Al6Rh5Pt (space group No. 65)
functional: DFT-r2SCAN
density: 8.992 g/cm³
mean distance to the nearest neighbour: 2.578 Å
lattice constant a: 4.145 Å
lattice constant b: 12.44 Å
lattice constant c: 6.243 Å
mean distance from the Rh site to its 8 nearest neighbours: 2.590 Å

trirutile Ta2MgO6
functional: DFT-r2SCAN
hole mass (harmonic mean over directions): 1.965 m_e

CS2 (space group No. 136), +1.5% isotropic strain within the (001) plane
functional: rVV10
lowest optical phonon at the zone centre (negative if imaginary): 57.31 cm⁻¹

Ir4B (space group No. 166)
functional: PET-OMAD-S (machine-learned potential)
bulk modulus: 330 GPa

Ga5AlP2Sb4 (space group C2)
functional: DFT-r2SCAN
hole mass (harmonic mean over directions): 0.152 m_e

Co4Ru2WMo (space group No. 38)
functional: MACE-MPA-0 (machine-learned potential)
bulk modulus: 254 GPa

PbBa4Br10 (space group No. 87)
functional: AM05
formation energy: -2.28 eV per atom

CuAl2-type FeGe2
functional: DFT-PBEsol
volume: 13.7 Å³ per atom

NiCoV2Si2 (space group No. 115), -0.5% isotropic strain within the (001) plane
functional: DFT-PBEsol
density of states within about 0.2 eV of the Fermi level: 1.074 states/eV per atom
largest spin moment on one atom: 0.136 μB
energy relative to the unstrained cell: 0.716 meV/atom
mean in-plane stress, positive in tension: -1.664 GPa

InNi2PtSc4 (space group No. 166)
functional: MACE-MPA-0 (machine-learned potential)
bulk modulus: 92 GPa

CClN (space group No. 107)
functional: N12
remark: doubtful: it includes the strain energy of another functional's geometry
formation energy: 0.33 eV per atom

GaInAg4 (space group No. 63), -0.5% isotropic strain within the (100) plane
functional: DFT-r2SCAN
lattice constant a: 8.673 Å
lattice constant b: 10.94 Å
lattice constant c: 4.546 Å
density: 9.488 g/cm³
mean distance to the nearest neighbour: 2.786 Å
shortest distance from Ga to its first shell of neighbours: 2.650 Å